Calculated properties

r2SCAN gives the (110) surface of HfRhCoGa in F-43m (6.5 Å film) (remark: doubtful) a work function φ of 4.22 eV.
HSEsol gives Pd3PtCd2 in P4/mmm an electronic DOS in a window of about ±0.4 eV centered on the Fermi energy of 0.452 states/eV per atom.